Simulation summary

Ti2N2O (Cmc21), -4.5% uniaxial strain along [100] by PBE => longest distance from N to its first shell of neighbours 1.924 Å, mean transverse strain 1.950 %
orthorhombic MgGeN2 (Pna21), +2% biaxial strain in the (001) plane by PBEsol => longest distance from N to its first shell of neighbours 2.137 Å, strain normal to the (001) plane -1.311 %
orthorhombic AlBN2 (Pmm2), under an applied pressure of 6 GPa by r2SCAN+rVV10 => longest distance from N to its first shell of neighbours 1.550 Å, change in volume -10.69 %
Ta3Nb3CN5 (Cm), +1.6% biaxial strain in the (001) plane by PBEsol => longest distance from N to its first shell of neighbours 2.249 Å, strain normal to the (001) plane -1.030 %